DFT results

compound & case & method & remark & vacuum level at the polarization's positive face minus that at its negative face [eV] \\
\hline
self-supporting (011)-cut sheet of orthorhombic HfO2 (polar space group Pmn2_1, No. 31) made up of 5 layers of cations & Miller indices referred to a 3.4 × 5.1 × 3.8 Å cell, NH substituted for O, 2 per 43 Å² surface cell on each side & PBEsol on r²SCAN+rVV10 geometries & not checked against measurements; it may have no barrier to the lower form; sensitive to the arrangement of H; only metastable & -1.96 \\
freestanding (101)-oriented Hf0.5Zr0.5O2 thin film 8 cation layers thick, cut from the ferroelectric orthorhombic Pca2_1 phase & P ∥ c, Hf/Zr layer-ordered, ε = +1.5% biaxial, 1 OH⁻ on the +P face and 1 H⁺ on the −P face per 38 Å² & LDA on r²SCAN+rVV10 geometries & not checked against measurements; sensitive to the arrangement of H & 1.29 \\